{"formula": "FePd2Se2", "sg": "Ibam", "xc": "r2SCAN", "ρλ along the worst axis [×10⁻¹⁶ Ω m²]": 32.0}
{"formula": "Al2GaPd6", "sg": "P42/mnm", "xc": "r2SCAN", "ρλ along the worst axis [×10⁻¹⁶ Ω m²]": 14.4}